the (100) Bi2Se3 surface (space group P21/m, #11) (21.7 Å film) was studied in HSEsol, where its CBM depth below vacuum equals 4.6 eV.